Calculated properties

HSE06 predicts that Ba<sub>3</sub>Ge<sub>5</sub> (Cmcm) (at the r2SCAN equilibrium geometry, lattice constants ordered b < a < c) has a mean Fermi velocity of 4.09 ×10⁵ m/s.

r²SCAN + spin-orbit coupling gives Ti<sub>5</sub>CuSb<sub>3</sub> (P6<sub>3</sub>/mcm) (r2SCAN-optimized geometry) a mean Fermi velocity of 3.06 ×10⁵ m/s.

HSE06 predicts that HfRh<sub>3</sub>B (Pm-3m) (r2SCAN-optimized geometry) (remark: its Fermi surface is small, so slight doping could change this greatly; it has a gap, or nearly one, in some functional, so may be no metal) has a mean Fermi velocity of 4.31 ×10⁵ m/s.

PBEsol gives ScRh<sub>6</sub>P<sub>4</sub> (P-6) (r2SCAN-optimized geometry) a mean Fermi velocity of 2.50 ×10⁵ m/s.

r2SCAN gives HfSiTe (P4/nmm) (r2SCAN-optimized geometry) (remark: without dispersion, so weakly bound layers or chains may lie too far apart) a mean Fermi velocity of 7.87 ×10⁵ m/s.

r2SCAN gives LaAu<sub>2</sub>Si<sub>2</sub> (I4/mmm) (r2SCAN-optimized geometry) a mean Fermi velocity of 8.48 ×10⁵ m/s.

r2SCAN gives CaGaSn (P6<sub>3</sub>/mmc) (r2SCAN-optimized geometry) a mean Fermi velocity of 5.73 ×10⁵ m/s.

PBEsol predicts that Ti<sub>2</sub>Cd (I4/mmm) (r2SCAN-optimized geometry) has a mean Fermi velocity of 3.92 ×10⁵ m/s.